Calculated properties

RPBE//rev-vdW-DF2 gives the reaction Rh(acac)(cod)* → Rh(CH3C(O)CHC(CH2)O)(cod)* + H* on Rh(111) precovered with 5.1 H per nm² (1.57 nm² cell, acac: acetylacetonate, cod: 1,5-cyclooctadiene) (remark: any barrier to entering the layer is left out) an energy of the activated complex relative to the reactant in the gas phase of 1.23 eV.
HISS predicts that O-deficient site (V_O) with added N close to the a-Al2O3/a-InGaZnO4 interface (2.4 Å deep in a-InGaZnO4, measured from interface 1) (remark: one site in one model; a nearby site is lower; a lower state of another sort isn't counted; includes a wider rearrangement of the stack; the same calculation in HSE06 missed its lab check) has a (+2/+1) charge transition level above the a-InGaZnO4 VBM of 2.55 eV.
PBE0-D3(BJ) predicts that the gas-phase reaction As(SiH3)3 → As(SiH3)2 + SiH3 has an As-Si bond length to the leaving ligand in the reactant of 2.356 Å, a Σ(Wiberg-Mayer bond orders) to the leaving ligand of 0.99, a relaxed force constant of the breaking bond of 164 N/m, a Bader charge of the leaving ligand in the reactant of 0.43 e and a De to unrelaxed fragments of 290 kJ/mol.
r²SCAN+rVV10 gives a single Mo adatom on free-standing graphene containing a reconstructed V2(555-777) divacancy (remark: not checked against measurements; the saddle is unconfirmed) a trans-sheet penetration energy barrier measured from the as-landed position of 3.28 eV.
r2SCAN gives an O atom (neighbours Ga at 1.85 Å (which has 4 O), Zn at 1.93 Å (3 O), Zn at 2.23 Å (4 O), In at 2.37 Å (5 O); 3.3 Å from the defect) at an O vacancy (charge +1; the missing O was bonded to 4 Zn; nearest metals Zn at 1.9 Å, Zn at 1.9 Å, Zn at 2.7 Å, Zn at 2.7 Å and Zn at 3.4 Å) in amorphous 1:1:4 indium-gallium-zinc oxide (remark: not checked against measurements; a learned potential made the glass; it may ionize in a larger cell; this form is never the stable one in HSE06) a Fermi contact coupling A_iso of ¹⁷O of -31.5 MHz, a principal ¹⁷O HFCC (smallest in magnitude) of -23.4 MHz, an intermediate-magnitude principal component of the oxygen-17 hyperfine interaction of -23.5 MHz and a principal ¹⁷O hyperfine coupling constant of largest magnitude of -47.7 MHz.
ωB97M-V/SMD//B3LYP-D4 with 12 explicit outer waters predicts that the aqueous [Zn(HO2)(OH)(H2O)3] complex (trigonal bipyramidal, singlet, ligand bound by 1 O, protonated at O; ligand, in any protonation state: peroxide) has a Σq_IAO(outer H2O) of -0.06 e.
optB88-vdW//rev-vdW-DF2 predicts that the dissociation of adsorbed MoOCl4 into adsorbed MoCl4 and O on Si-precovered Mo(110) (10.7 Si atoms per nm²) (simulation cell of 1.12 nm² in the surface plane) (remark: the same calculation in rev-vdW-DF2 missed its lab check on clean surfaces' barriers) has an energy of the activated complex relative to the reactant in the gas phase of -2.16 eV and a coverage-induced shift of the transition-state energy from its clean-surface value, both relative to the gas phase of 3.71 eV.
RPBE predicts that Cu segregated to the coincidence interface between Ru(0001) and O-terminated alpha-quartz SiO2(0001) (1 solute per 0.82 nm², 13:4 surface unit cell match, twist angle 13.9°, SiO2 strain -0.9% and -0.9%) (remark: the same calculation in r2SCAN missed its lab check; an idealized interface, with no sites tried inside the SiO2; the fracture surfaces are metastable; the bare oxygen-rich face may have a lower form) has a change in ideal work of separation per segregant atom, Rice-Wang thermodynamic model, segregant on the Ru fracture surface (negative if embrittling) of -0.10 eV.
optB88-vdW//rev-vdW-DF2 gives the dissociation step *cyclo[CH2CH2CHCHCH] → *CpH + *H on the (100) surface of CoSi (Co/Si-terminated) (remark: not checked against measurements) a ΔEr (each adsorbed species calculated separately) of 0.47 eV.
rev-vdW-DF2//r²SCAN+rVV10 predicts that SiMe3(NMe2) adsorbed on GaN(0001), with NH2 on three in four of the top Ga atoms and NH3 on the rest (adsorbed without dissociation, 0.95/nm²) (remark: not checked against measurements; the slab has an unscreened polarization field) has a binding energy to the surface (negative if bound) of -0.52 eV.
LAK gives Sr2Pt2Cd in Immm (r2SCAN-optimized geometry with lattice parameters a < b < c) a mean Fermi velocity vF of 7.19 ×10⁵ m/s.
scalar-relativistic r²SCAN predicts that a neutral N atom interacting with a neutral Os atom in vacuum (screened-to-unscreened ratio of the internuclear potential, for the lowest state found) (remark: not checked against measurements) has a ratio of the interatomic potential to the unscreened nuclear Coulomb repulsion at 0.2 Å of 0.218, a ratio of the interatomic potential to the unscreened nuclear Coulomb repulsion at 0.25 Å of 0.167, a ratio of the interatomic potential to the unscreened nuclear Coulomb repulsion at 0.3 Å of 0.131, a ratio of the interatomic potential to the unscreened nuclear Coulomb repulsion at 0.35 Å of 0.102, a ratio of the interatomic potential to the unscreened nuclear Coulomb repulsion at 0.4 Å of 0.0804 and a ratio of the interatomic potential to the unscreened nuclear Coulomb repulsion at 0.45 Å of 0.0642.
B2GP-PLYP-D3(BJ)//ωB97X-D3(BJ) predicts that the CH2ClCHCl + H channel of gas-phase CH2ClCH2Cl dissociation (parent molecule: 1,2-dichloroethane) (remark: not checked against measurements) has a bond dissociation energy (BDE) at 0 K of 4.04 eV.
rev-vdW-DF2 predicts that the dissociation of adsorbed CH3CCHC into adsorbed CH2CCHC and H on the Al/Ir-terminated IrAl(110) surface has a length of the breaking C-H bond in the transition state of 1.41 Å, a TS imaginary mode frequency with a frozen slab (absolute value) of 451 1/cm, a total net Bader charge of the adsorbed species in the TS geometry of -1.41 e and an E_ZPE(TS) − E_ZPE(IS) of -0.11 eV.
r²SCAN on r²SCAN+rVV10 geometries predicts that one HCl molecule in hydrogenated amorphous silicon carbonitride (a-SiCN:H, 21 at.% H, Si46N32C26H28 cell) (remark: not checked against measurements; the glass is a bond-switching model; for the intact gas, which may also react with the glass; may be too low, as a cell with no path isn't counted) has a barrier to permeation (highest point of the easiest path through the glass, relative to the free gas, median from one cell) of 1.13 eV.
LAK on r²SCAN geometries predicts that a Ga atom (bonded to 5 O; 3.75 Å from the defect) at an O vacancy (charge +2; the missing O was bonded to 3 In; nearest metals In at 1.9 Å, In at 2.3 Å, In at 2.3 Å, Ga at 3.0 Å and Ga at 3.5 Å) in a-InGaZnO4 (cooling rate 3 K/ps) (remark: such values missed their lab check; a learned potential made the glass) has a NQCC C_Q for Ga-71 of 6.4 MHz.
RPBE predicts that N solutes at the symmetric Σ7 (21-30)[0001] tilt boundary in hcp Ru (1.64 solute atoms/nm²) (remark: the same calculation in r2SCAN missed its lab check) has a solute segregation energy from its most stable site in bulk Ru to the most favourable segregation site (negative for exothermic segregation) of -1.58 eV.
ωB97M-V//PBE0-D3(BJ) gives the gas-phase reaction RuF6 + H2 → RuHF5 + HF (remark: not checked against measurements; a species has a lower, rearranged form) a 298 K reaction enthalpy of -56.7 kJ/mol, a Gibbs free energy change of the reaction at 298 K and 1 bar of -72 kJ/mol, a Gibbs free energy change of the reaction at 500 K and 1 bar of -81 kJ/mol and a Gibbs free energy change of the reaction at 700 K and 1 bar of -89 kJ/mol.
RPBE//r²SCAN+rVV10 gives TiN(111), with a full layer of O in the places of the next N, after adsorbing 12.9 F per nm² (0.93 nm² cell) (remark: a rebuilt layer, which a real surface needn't reach) a work function Φ of 6.48 eV and a ΔΦ relative to the unmodified surface of 1.12 eV.
HSE06 (partly with r²SCAN force constants) + T-matrix and Boltzmann transport gives a substitutional P impurity at the Zn site (P_Zn) in ZnO (defects of charge +3 at 1 × 10²⁰ cm⁻³, no scattering by free electrons or holes) (remark: the same calculation in r2SCAN missed its lab check on dopants that give free carriers; the defect's scattering is probably a little low) a mode-averaged phonon-defect scattering rate at 1.5 THz with only the interatomic force constants (IFCs) perturbed of 16 ns⁻¹, a mode-averaged phonon-defect scattering rate at 2 THz with only the interatomic force constants (IFCs) perturbed of 190 ns⁻¹, a mode-averaged phonon-defect scattering rate at 3 THz with only the interatomic force constants (IFCs) perturbed of 130 ns⁻¹ and a mode-averaged phonon-defect scattering rate at 4 THz with only the interatomic force constants (IFCs) perturbed of 150 ns⁻¹.
r²SCAN+rVV10 gives the (010) 180° domain wall in orthorhombic Pca21 Hf0.857La0.071Ta0.071O2 (opposite tetragonal pattern on the two sides, polar layers in registry, local Pbca structure, one random alloy configuration, 168-site supercell) (remark: not checked against measurements) a domain wall energy of -53 mJ/m² and a mean barrier for the wall to move one step, held flat (with oxygen crossing the cation plane) of 284 mJ/m².
rev-vdW-DF2//r²SCAN+rVV10 gives the reaction H(surface) + 1/2 Cl2(g) → Cl(surface) + 1/2 H2(g) on H-terminated Si(110) (one H per top Si atom) with 9.6 H per nm² replaced by Cl (lateral cell area of 1.25 nm²) (remark: r2SCAN+rVV10 missed its lab check on metals) a mean energy of reaction for building up this coverage from zero of -1.47 eV.
PBEsol on HSE06 geometries predicts that an interstitial C atom (C_i) in GaAs (charge 0, spin 1, about Cs symmetry, nucleus: As with 4 Ga at 2.43 to 2.45 Å, 3.48 Å from the atom with the most spin, mean of 4 alike) has an arsenic-75 quadrupolar coupling constant CQ of -11.7 MHz and a site spin magnetisation (Voronoi-cell integration) of 0.034 electrons.
optB86b-vdW on r²SCAN geometries gives Co migration by the vacancy mechanism in V2N in P-31m (on V's site, paired with a vacancy of V, rich limits set by the pure elements or spontaneous vacancies, ignoring other compounds) (remark: the same calculation in r2SCAN missed its lab check; a lower path may be missing; diffusion in real samples may be far faster) an Ea for diffusion, equilibrium cv, V-rich of 5.04 eV and an Ea for diffusion, equilibrium cv, N-rich of 3.40 eV.
scalar-relativistic PBE0 predicts that a neutral P atom interacting with a neutral Nb atom in vacuum (spin-polarized (unrestricted), lowest state found) (remark: unlike r2SCAN's) has a twice the total spin projection (2S_z) at 0.25 Å of 0.00, a twice the total spin projection (2S_z) at 0.3 Å of 0.00, a twice the total spin projection (2S_z) at 0.35 Å of 0.00, a twice the total spin projection (2S_z) at 0.4 Å of 0.00, a twice the total spin projection (2S_z) at 1 Å of 0.00 and a twice the total spin projection (2S_z) at 1.2 Å of 2.
rev-vdW-DF2 gives solid Al(C6H15N)Br3 (C6H15N has SMILES CCN(CC)CC) (molecular crystal, space group Pna21, 4 formula units per primitive cell, an ordered model of a disordered crystal) (remark: this method missed its lab check on differences between like compounds; this functional's sublimation energies depend on the pseudopotentials) a static sublimation energy without vibrational contributions of 118.3 kJ/mol, a Δ_subH at 298 K (approximated by static Δ_subE − 2RT) of 113.3 kJ/mol, a negative of the intermolecular lattice energy of 121.7 kJ/mol and a molecular relaxation energy (gas-phase minimum minus isolated molecule at its crystal geometry) of -3.4 kJ/mol.
RPBE on r²SCAN geometries predicts that a primary knock-on nitrogen atom in AlN in P6_3mc (wurtzite, PKA bonded to 4 Al, 192-atom supercell at 0 K, recoil direction [0.11 0.08 -0.19 -1], 10° from the direction to a bonded neighbor, impact parameter 0.3 Å with the Al atom 1.9 Å ahead, single trajectory at a PKA energy of 51.4 eV) (remark: not checked against measurements) has a stored defect energy after relaxation of 9.12 eV.
HSE06 gives N on O's site in amorphous In-Ga-Zn oxide (In:Ga:Zn = 4:1:1) (at an O site originally bonded to In at 2.07 Å, In at 2.10 Å, In at 2.23 Å) (remark: a learned potential made the glass; not checked against measurements, and a related check on crystals missed; a single hole may be bound too weakly; one site in one model) an effective U of the defect of -0.54 eV.
ωB97M-V//ωB97X-D3(BJ) predicts that the gas-phase ion-pair dissociation e⁻ + MoH2Cl4 → MoH2Cl3⁺ (rearranged) + Cl⁻ + e⁻ (remark: not checked against measurements; the neutral has a lower form) has a 0 K thermochemical threshold energy of 6.58 eV.
PBE0-D3(BJ) on r²SCAN+rVV10 geometries predicts that the reaction Si-O + HF → Si-F + H-O of one molecule with one Si-O bond in BPSG dielectric containing three boron and two phosphorus atoms per 14 silicon atoms (represented by Si28B6P4O75) (for cleavage of one 1.63 Å bond selected for a low transition-state energy, where the attacked Si has 4 O neighbors and the departing O has 2 Si neighbors, with an Si–O–Si angle of 126°) (remark: the glass is a bond-switching model; the highest of 2 saddles) has a calculated Eg (Γ point, TS) of 7.83 eV.
harmonic transition-state theory on optB88-vdW//rev-vdW-DF2 predicts that the reaction between surface-bound Si2H6 and one iodine adatom that leaves SiH3SiH2 and HI adsorbed on the Si-terminated (10-11) face of hexagonal MoSi2 (remark: the same calculation in rev-vdW-DF2 missed its lab check on barriers; a bond is so stretched that an adsorbate may be little more than its pieces; the surface itself rearranges) has a lg(k_rev/s⁻¹) at 300 °C, site-normalised, unit coverages of 6.1.
r²SCAN+rVV10 gives a substrate-free alpha-Al2O3 film (R-3c corundum) with (01-12) orientation and 14 layers of cations (indices defined for lattice constants 4.8, 4.8, 13.0 Å, nothing adsorbed) (remark: not checked against measurements) an effective coordination number in cation layer 1 from the surface, averaged over both faces of 4.8, an effective coordination number in cation layer 2 from the surface, averaged over both faces of 5.8, an effective coordination number in cation layer 3 from the surface, averaged over both faces of 5.8, an effective coordination number in cation layer 4 from the surface, averaged over both faces of 5.8, an effective coordination number in cation layer 5 from the surface, averaged over both faces of 5.8 and an effective coordination number in cation layer 6 from the surface, averaged over both faces of 5.8.